First-principles data

Compound & Case & Theory & Remark & Result \\
\hline
a free-standing (-111) film of 6 cation layers cut from monoclinic (P21/c) ZrO2 & bare, doped with 1 Zn for Zr and 1 O vacancy per 44 Å² cell, dopants in the second cation layer & PBEsol on r2SCAN+rVV10 geometries & not checked against measurements & solution energy for uptake of wurtzite ZnO and release of monoclinic ZrO$_{2}$ 1.621 eV per Zn; Δ(E$_{vac}$,near − E$_{vac}$,far) on doping (faces near to and far from the dopants) -0.01 eV \\
a free-standing (001) film of 6 cation layers cut from monoclinic (P21/c) Hf0.5Zr0.5O2 & Hf and Zr in alternate planes, 2×1 cell, bare, doped with 1 Zn for Hf and 1 O vacancy per 53 Å² cell, dopants in the middle layers & r2SCAN+rVV10 & not checked against measurements & solution energy for uptake of wurtzite ZnO and release of monoclinic HfO$_{2}$ 1.495 eV per Zn \\